Simulation summary

With r²SCAN+D4, we obtain for YOI (P4/nmm, no. 129) a me* of 1.82 m0.